| formula | symmetry | system | functional | result |
|---|---|---|---|---|
| ε-Cu₃Sn (100) surface | Pmmn, orthorhombic | 8.5 Å thick | r2SCAN | E_vac − EF 4.7 eV |
| Ag1 Bi1 K2 Sb2 | P4̄m2, tetragonal | Pb_Bi, 1 in every 4 substituted | PBEsol | substitutional energy 0.0 eV |
| Ag2 Na1 S4 Sb1 (100) surface | I4̄2m, tetragonal | 6.1 Å thick | LDA | VBM depth below vacuum 5.4 eV |
| orthorhombic NiGe | Pnma | (001) surface, 8.6 Å film | PBEsol | E_vac − EF 4.6 eV |